DFT results

non-crystalline In-Ga oxide of metal composition In:Ga = 1:1, O atom (bonded to 3 Ga; 3.10 Å from the defect) at an O vacancy (charge 0; the missing O was bonded to 3 Ga; nearest metals Ga at 1.5 Å, Ga at 1.6 Å, Ga at 2.4 Å, In at 3.4 Å and Ga at 3.4 Å) by LAK on r2SCAN geometries (remark: such values missed their lab check; a learned potential made the glass) -> ¹⁷O QCC (C_Q) 5.71 MHz
monoclinic HfO2 [P21/c], Lu on Hf's site next to Sn on Hf's site, charge +1, spin 1, about C1 symmetry by PBEsol on HSE06 geometries -> sum of Hf atomic spin populations -0.06 electrons, sum of Lu atomic spin populations 0.02 electrons, sum of O atomic spin populations 2.04 electrons, sum of Sn atomic spin populations 0.00 electrons
(CH3)3CNH2* → CH3C(CH2)(CH3)NH2* + H* on Mo(110) precovered with 10.7 NH/nm², 1.12 nm² cell by RPBE//rev-vdW-DF2 (remark: the reactant is unbound in this method, so this means little) -> barrier height from the adsorbed reactant to the transition state 1.70 eV
HfSi2 [Cmcm], cleavage on the (110) plane, C49 structure, axes c < a < b, cut between atomic planes 0.70 Å apart, with Si outermost on both sides by RPBE on rescaled r2SCAN geometries (remark: not checked against measurements; may be of another magnetic state; may depend on the slab's thickness; the slab may have begun to change phase, so it may depend on the thickness) -> relaxed work of separation W_sep in the 1×1 surface cell (both surfaces combined) 3.22 J/m²